crystal & case & theory & remark & ESP step change (top-side vacuum minus bottom-side vacuum) [V] \\
\hline
single HfS$_{2}$ sheet placed on a single polar sheet of CuBiP$_{2}$S$_{6}$ & √3×√3 on 1×1, rotated 30°, polar layer strained to match, dipole switched from pointing away from HfS$_{2}$ to pointing toward it & HSE06-D3(BJ) on r2SCAN+rVV10 geometries & not checked against measurements & 0.653 \\